DFT results

trigonal ScSiTe3 in P-31m, No. 162, antimony incorporated on the tellurium sublattice
functional: r2SCAN+rVV10 with HSE06 band edges
transition level above valence band (0/-1): 0.65 eV
transition level below conduction band (0/-1): 0.59 eV